First-principles data

With WC, we obtain for ZrRuSn (P-62m, hexagonal) (on the lattice of ZrRuAl) a density of states within about 0.2 eV of the Fermi energy of 0.683 states/eV per atom and a largest on-site spin moment of 0.000 μB.